{"formula": "MoSe2Te4W2", "sg": "P-6m2, hexagonal", "case": "point defect Mo_W⁰, 36 atoms per supercell", "xc": "r2SCAN+rVV10", "computed largest gap near EF [eV]": 0.270, "computed energy separation between the highest filled and lowest empty states [eV]": 0.270}